Within HSE06, a Ge<sub>2</sub>Si<sub>5</sub>(001) slab (C2/m, No. 12) (H-passivated thin film, t = 17.6 Å) is found to have an ionisation energy of 4.8 eV. an In<sub>4</sub>GaP<sub>2</sub>As<sub>3</sub>(100) slab (C2, No. 5) (14.0 Å thick) was studied in PBEsol, where its ionisation energy equals 4.6 eV. Within r2SCAN, a (100) surface slab of Sr<sub>2</sub>In<sub>2</sub>O<sub>5</sub> (~14 Å thick, indexed on the ordered crystal's axes, outermost Sr replaced by Pb) is found to have an ionisation energy of 5.0 eV. The (010) surface of FeAsSe (P21/c) (14.5 Å film) was studied in HISS, where its ionisation energy equals 5.0 eV. Within r2SCAN+rVV10, the (10-11) facet of CaTiO<sub>3</sub> (calcium titanium trioxide) (R-3, No. 148) (8.7 Å thick) is found to have an ionisation energy of 5.1 eV. Within LDA, a Rb<sub>2</sub>Au<sub>2</sub>SeTe(010) slab (Amm2, No. 38) (3.5 Å thick) (remark: doubtful: the cells may differ in a second way, such as a distortion that only some of them made, so their differences needn't come from the stated change) is found to have an ionisation energy of 3.9 eV. Within HSE06, an ordered In<sub>0.5</sub>Ga<sub>0.5</sub>Bi(110) slab (I-42d, No. 122) (9.2 Å thick) is found to have an ionisation energy of 4.4 eV. The (010) surface of Ga4P3Sb (Cm) (4.0 Å film) was studied in r2SCAN, where its ionisation energy equals 5.6 eV.